{"formula": "(110) KNaRbSb surface", "sg": "F-43m", "case": "14.4 Å thick film", "xc": "WC", "calculated energy gap [eV]": 0.37}
{"formula": "Y3Rh9Sn3Si2", "sg": "P-62m", "case": "neutral Sn-on-Si antisite, 34-atom cell", "xc": "hybrid DFT (HSE06)", "DOS within ~0.4 eV of E_F [states/eV per atom]": 0.197}
{"formula": "Zr4GaC2P", "sg": "P-6m2", "case": "Zn substituting for Ga, 1 in 4", "xc": "DFT (PBEsol)", "substitution energy [eV]": 1.12}
{"formula": "Sc2S", "sg": "P63mc", "case": "N substituting for S, 1 in 8", "xc": "hybrid DFT (HSE06)", "remark": "doubtful: the cell isn't fully relaxed", "substitution energy [eV]": 0.26}
{"formula": "GaIn3Se4", "sg": "Cm", "xc": "HISS+SOC", "electron effective mass [m₀]": 0.14}
{"formula": "As2CaMn2", "sg": "P-3m1", "case": "Si at the As position (Si_As), on 1 of 12 sublattice sites", "xc": "hybrid DFT (HSE06)", "calculated maximum gap around the Fermi energy [eV]": 0.301, "calculated ε(lowest unoccupied) − ε(highest occupied) [eV]": 0.000}
{"formula": "Ta2Nb2As7P", "sg": "P1", "xc": "DFT (PBEsol)", "volume [Å³ per atom]": 17.4}
{"formula": "indium bismuthide (InBi)", "sg": "P2/m", "xc": "DFT (r2SCAN)", "lattice parameter a [Å]": 3.360, "lattice parameter b [Å]": 5.211, "cell parameter along the c axis [Å]": 3.420, "D_calc [g/cm3]": 8.979, "mean nearest-neighbor separation [Å]": 3.360, "mean separation ⟨d⟩ between indium and its 12 closest neighbors [Å]": 3.490}